Simulation summary

Compound & Case & Functional & Mean distance between bonded rhodium and carbon atoms [Å] & Mean distance between bonded rhodium and phosphorus atoms [Å] & Shortest intermolecular C···H distance [Å] & Shortest intermolecular H···H distance [Å] & Shortest intermolecular C···C distance [Å] & Shortest intermolecular Rh···C distance [Å] \\
\hline
solid Rh(C11H18P)(CO) (C11H18P has SMILES CCP(CC)CCc1cc[cH-]c1) & molecular crystal, space group Pna21, 4 formula units per primitive cell & rev-vdW-DF2 & 2.217 & 2.229 & 2.57 & 2.18 & 3.36 & 4.24 \\